DFT results

According to r2SCAN+rVV10, t-phase HfO<sub>2</sub> (space group P42/nmc) with 6.25 cation% Ti (clamped to the polar phase's (111) plane at +2% biaxial strain, in its own lowest orientation, one quasi-random Hf30Ti2O64 cell) (remark: this method missed its lab check; the tetragonal cell is distorted, and is tetragonal only on average) has a mean static dielectric constant at fixed strain of 40.3, an out-of-plane static permittivity at fixed strain, fourfold axis about 55° from the film normal of 35.3, a lowest principal clamped static permittivity ε^S of 18.4, an ε<sub>2</sub>^S (static, ε<sub>1</sub>^S ≤ ε<sub>2</sub>^S ≤ ε<sub>3</sub>^S, principal values) of 35.6 and a largest eigenvalue of the static dielectric tensor at fixed strain of 66.7. According to DFT (r2SCAN), P21/c HfO<sub>2</sub> with 6.25% of the cations replaced by In and 6.25% by Nb (stress-free, one quasi-random Hf28In2Nb2O64 cell) has a mean static dielectric constant at fixed strain of 18.7, a lowest principal clamped static permittivity ε^S of 15.2, an ε<sub>2</sub>^S (static, ε<sub>1</sub>^S ≤ ε<sub>2</sub>^S ≤ ε<sub>3</sub>^S, principal values) of 19.6 and a largest eigenvalue of the static dielectric tensor at fixed strain of 21.2.